ωB97M-V/SMD//B3LYP-D4 predicts that the reaction of HF with SiF$_3$–N(CH$_3$)$_2$ (model compound for SiCN) that cleaves the Si–N linkage in aqueous solution (3 extra explicit H2O, [etchant] = 1 M, associative pathway) (remark: this method missed its lab check; rough, as its top isn't a saddle; ωB97M-V's Si-N barriers are far below those from measured etch rates) has a largest free energy barrier at 25 °C measured from the reactants or any preceding minimum of 62.8 kJ mol⁻¹ and a log10 of the Eyring rate constant per bond (s⁻¹) at 25 °C and 1 M etchant of 1.8.
r²SCAN+rVV10//rev-vdW-DF2 gives decomposition of adsorbed (CH$_3$)$_3$CNH$_2$ to adsorbed CH$_3$C(CH$_3$)CH$_3$ and adsorbed NH$_2$ on Hf/N-terminated HfN(100) (remark: the same calculation in rev-vdW-DF2 missed its lab check) an E$_a$ from the adsorbed reactant of 1.20 eV and a TS energy vs. gas-phase reactant of -0.25 eV.
ωB97X-D3(BJ) gives the gas-phase reaction Hf(CH3O)(MeCp)2(CH3) + Si(O)(OSiH3)2 → Hf(OSi(OSiH3)2(cyclo[C(CH3)CHCHCHCH]))(CH3O)(MeCp)(CH3) (second reactant: a molecular model of a silanone, which is an Si=O; surface modeled: silica) a net atomic charge of Hf in the product from Hirshfeld population analysis of 0.69 e and a Hirshfeld charge of the reaction-site Si atom in the product of 0.53 e.
r²SCAN gives B on a lattice site next to a vacancy (B$_\text{C}$–v$_\text{C}$) in C (carbon) (Fd$\bar{3}$m, No. 227) (M$_{tot}$ = 1 μ_B at q = -2, M$_{tot}$ = 0 μ_B at q = -3) (remark: the pair isn't bound at some charges; an unsure charge correction; one charge would lose its carrier to a band; this method missed its lab check) an ε(-2/-3) − E$_v$ of 4.58 eV and an E$_c$ − ε(-2/-3) of -0.23 eV.
r²SCAN with semicore states gives an O atom (bonded to 2 In and 1 Ga at 1.83 to 2.16 Å) in amorphous In-Ga-O with In:Ga = 2:1 (pristine structure from quench run 6) (remark: such values missed their lab check; a learned potential made the glass) a nuclear quadrupole coupling constant C_Q of ¹⁷O of 5.74 MHz.
r²SCAN gives Rh substituting for Hf (Rh$_\text{Hf}$) in ordered Hf$_{0.5}$Zr$_{0.5}$O$_2$ (Pc, No. 7) (M$_{tot}$ = 1 μ_B at q = 0, M$_{tot}$ = 0 μ_B at q = -1) (remark: the host also self-traps holes; from an extrapolated curve; such barriers missed their lab check, and real ones can be far lower) a classical activation energy for hole capture at charge -1, from the CC diagram of 0.13 eV.
r²SCAN+rVV10//rev-vdW-DF2 gives H loss from adsorbed CH$_3$CH$_2$OH to give CH$_3$CHOH* and H* on Ru(0001) after preadsorption of 1.9 C5H5 per nm² (1.59 nm² surface supercell) (remark: the same calculation in rev-vdW-DF2 missed its lab check on clean surfaces' barriers) an E$_a$ from the adsorbed reactant of 0.71 eV and a reverse activation energy relative to the separately adsorbed products of 0.89 eV.
r²SCAN+rVV10 predicts that ZnEt2 adsorbed on bare amorphous Al2O3 (coverage 0.90 per nm², intact) (remark: not checked against measurements; one small patch, and a learned potential made the glass; at best metastable, as a reacted form is lower in r2SCAN+rVV10; a bond of the surface opens) has an adsorption energy, negative when adsorption is favourable of -1.48 eV.
r²SCAN predicts that In substituting for Hf next to Ti substituting for Hf (In$_\text{Hf}$–Ti$_\text{Hf}$) in monoclinic hafnium oxide (P2$_1$/c, No. 14) (lowest-energy configuration for each charge state) (remark: the pair may not be bound; not checked against measurements) has an ε(-1/-2) − E$_v$ of 3.62 eV, a rate of change with pressure of E$_T$ − E$_V$ for the (-1/-2) level of 27 meV/GPa and a pressure coefficient of the (-1/-2) transition level relative to the conduction band, as depth below the CBM of -21 meV/GPa.
RPBE//rev-vdW-DF2 gives *SiClN(C(CH$_3$)(NCH$_3$))(CH$_3$) → *Me-amd + *SiCl on CoSi$_2$(110) (Co/Si-term.) (Me-amd: N,N'-dimethylacetamidinate) an E$_a$ from the adsorbed reactant of 0.24 eV.
r²SCAN gives Ni at the Σ3 (111)[1-10] symmetric tilt grain boundary in fcc Rh (one solute atom per 0.75 nm²) (remark: not checked against measurements; the host has moments that may be an artifact) a surface segregation energy from a substitutional site in bulk Rh, solute at its most stable site on either fracture surface (negative if bound) of -0.23 eV.
r²SCAN molecular dynamics predicts that the recoil ejection of SiH from the surface of initially bare Si(100), with buckled dimers (p(2×2)), then modified (added H: 6.8 per nm²) (kick along the outward normal to the group SiH as a whole, which has 3 Si-Si bonds to the surface and whose Si lies 1.40 Å below the highest atom, 1.18 nm² cell at 0 K) (remark: this method missed its lab check on differences between elements' cohesive energies) has a recoil energy threshold of 9.38 eV and a recoil threshold energy normalised by the frozen-atom removal energy of 1.32.